r2SCAN+rVV10 run on FrNaBr2 (P4/nmm) finished: nearest neighbours (Na–Br) = 2.75 Å, nearest neighbours (Fr–Br) = 3.60 Å
r2SCAN run on Mn2Ni9Al (P4/mmm) finished: absorption of a small sphere in water (400 to 700 nm) = 12 μm²/μm³, absorption of a small sphere in water (700 to 1350 nm) = 4.8 μm²/μm³
r2SCAN run on Sc3Rh2Ga9 (Immm) finished: volume = 16.4 Å³ per atom
r2SCAN+U run on Na2Li2NpO4 (C2/m) finished: electrons per atom (filled shells, Np 6d) = 1.6, band centre from the valence band top (filled shells, Np 6d) = -3.90 eV, electrons per atom (filled shells, Np 5f) = 3.8, band centre from the valence band top (filled shells, Np 5f) = -0.88 eV, electrons per atom (filled shells, O 2p) = 5.0, band centre from the valence band top (filled shells, O 2p) = -3.02 eV
r2SCAN run on DyRu4B4 (I41/acd) finished: unscreened plasma energy of free electrons = 2.22 eV, least unscreened plasma energy over polarisations = 1.81 eV, lowest plasmon = 22.70 eV, sunlight absorbed by an opaque piece = 44 %, daylight through a 10 nm film = 17 %, width of hyperbolic range = 0.00 eV
r2SCAN run on LaCuZn (Pnma) finished: resistivity times mean free path along worst axis = 28.8 ×10⁻¹⁶ Ω m²
r2SCAN run on Sc2Fe3Sn (P6_3/mmc) finished: permittivity at 633 nm (ε1) = -2.5, permittivity at 633 nm (ε2) = 19
r2SCAN run on Cm3SiS6Cl (P2_1) finished: electrons per atom (filled shells, Cl 3p) = 5.3, band centre from the valence band top (filled shells, Cl 3p) = -4.10 eV
r2SCAN run on ThReB4 (Cmmm) finished: elastic constant (C11) = 507 GPa, elastic constant (C12) = 97.0 GPa, elastic constant (C13) = 128 GPa, elastic constant (C22) = 512 GPa, elastic constant (C23) = 139 GPa, elastic constant (C33) = 460 GPa
r2SCAN run on NbNi15Si4 (P4/mmm) finished: nearest neighbours (Ni–Si) = 2.42 Å, nearest neighbours (Ni–Ni) = 2.45 Å, nearest neighbours (Nb–Ni) = 2.48 Å
r2SCAN run on Ra2La2MgTi3O12 (R-3m) finished: nearest neighbours (Ti–O) = 1.89 Å, nearest neighbours (Mg–O) = 2.05 Å, nearest neighbours (La–O) = 2.68 Å, nearest neighbours (Ra–O) = 2.85 Å
r2SCAN shifted to the HSE06 gap run on BaB4O6F2 (Cc) finished: onset of direct absorption at 1 per μm = 7.77 eV, theoretical onset above band gap = 0.80 eV, onset of direct absorption at 10 per μm = 9.12 eV, direct absorption at 589 nm = 0.00 per μm, efficiency of an ideal solar cell 0.5 μm thick by direct absorption = 0.0 %
r2SCAN run on Hf4NbC4 (I4/m) finished: interband ε2 (3 eV) = 10, interband ε2 (5 eV) = 8.6
r2SCAN + SOC run on TiP2H8Br6 (P-3m1) finished: valence spin splitting = 0.00 meV, valence spin splitting coefficient α = 0.00 eV Å, conduction spin splitting = 0.00 meV, conduction spin splitting coefficient α = 0.00 eV Å
r2SCAN run on La2CoGa4Sn2 (I4/mmm) finished: formation energy = -0.50 eV per atom
r2SCAN+U run on Sr2CeTi2O7 (I4/mmm) finished: mean Bader basin volume (Sr) = 16.6 Å³, mean Bader basin volume (Ce) = 17.2 Å³, mean Bader basin volume (Ti) = 6.9 Å³, mean Bader basin volume (O) = 13.2 Å³
r2SCAN + SOC run on FrSeO2Cl (P2_1/m) finished: valence spin splitting = 0.00 meV, valence spin splitting coefficient α = 0.00 eV Å, conduction spin splitting = 0.00 meV, conduction spin splitting coefficient α = 0.00 eV Å
GW (G0W0 from r2SCAN) run on ScAlTeO6 (P-31c) finished: theoretical least direct gap = 6.41 eV, quasiparticle weight at valence top = 0.78, quasiparticle weight at conduction bottom = 0.81, theoretical band gap with spin-orbit coupling = 6.32 eV, theoretical least direct gap with spin-orbit coupling = 6.42 eV
r2SCAN+U run on Tutton's salt Rb2Fe(SO4)2·6H2O finished: nearest neighbours (H–O) = 0.98 Å, nearest neighbours (S–O) = 1.48 Å, nearest neighbours (Fe–O) = 2.07 Å, nearest neighbours (Rb–O) = 2.87 Å
r2SCAN shifted to the HSE06 gap run on MgZnSe2 (P3m1) finished: theoretical onset above band gap = 0.05 eV, onset of direct absorption at 10 per μm = 3.68 eV, direct absorption at 589 nm = 0.00 per μm, efficiency of an ideal solar cell 0.5 μm thick by direct absorption = 14.2 %
r2SCAN run on Sr2Pt4CuAs3 (P-4m2) finished: theoretical band gap with spin-orbit coupling = 0.00 eV
r2SCAN run on Nb4BSe5 (C2/m) finished: elastic constant (C44) = 55.8 GPa, elastic constant (C55) = 40.2 GPa, elastic constant (C66) = 47.4 GPa, elastic constant (C15) = 4.9 GPa, elastic constant (C25) = -10.3 GPa, elastic constant (C35) = -15.5 GPa
r2SCAN+rVV10 shifted to the HSE06 gap run on Rb2Tm2PuS6 (C2/m) finished: refractive index at 589 nm (nearly perpendicular to the ab plane) = 2.08, refractive index at 589 nm (at 36° from a) = 2.34, refractive index at 589 nm (at 36° from b) = 2.40
r2SCAN+rVV10 run on Cs2BeSnTe4 (Fddd) finished: mean Bader charge (Cs) = 0.80 e, mean Bader charge (Be) = 1.54 e, mean Bader charge (Sn) = 0.84 e, mean Bader charge (Te) = -0.99 e